Compound  Case  Method  Remark  Result
SiCl$_{3}$I adsorbed on tetragonal MoSi$_{2}$(110) with mixed Mo/Si termination  -  rev-vdW-DF2  -  shortest bond from adsorbate Si to surface Si 2.50 Å; shortest bond from adsorbate Cl to surface Mo 2.54 Å; shortest bond from adsorbate I to surface Mo 2.85 Å; longest Cl-Si bond length within the adsorbate 2.36 Å; Si-I bond length within the adsorbate 2.75 Å
SiH$_{3}$SiH$_{2}$ adsorbed on F-precovered (16.3 nm⁻²) Si-terminated NbSi$_{2}$(10$\bar{1}$2)  1.53 nm² cell  rev-vdW-DF2  the surface itself rearranges; an adsorbed state may be short-lived; the layer has a lower arrangement that the search missed; may include a further rebuilding of the surface  shortest bond from adsorbate Si to surface Si 2.40 Å; Si-H bond length within the adsorbate 1.49 Å; Si-Si bond length within the adsorbate 2.36 Å
SiCl$_{3}$ adsorbed on N-precovered (11.8 nm⁻²) Si-terminated Mo$_{3}$Si(110)  1.35 nm² cell  rev-vdW-DF2  the surface itself rearranges; the layer rearranges into a lower form than its reference; may include a further rebuilding of the surface  shortest bond from adsorbate Si to surface Si 2.36 Å; longest Cl-Si bond length within the adsorbate 2.07 Å
SiH$_{2}$Cl(ads) on Si-terminated t-WSi$_{2}$(112) (Cl precoverage = 8.0 nm⁻²)  1.24 nm² cell  rev-vdW-DF2  the surface itself rearranges; the layer rearranges into a higher form than its reference, and a lower one may exist; the layer has a lower arrangement that the search missed; may include a further rebuilding of the surface  shortest bond from adsorbate Si to surface Si 2.37 Å; Si-H bond length within the adsorbate 1.49 Å; Si-Cl bond length within the adsorbate 2.06 Å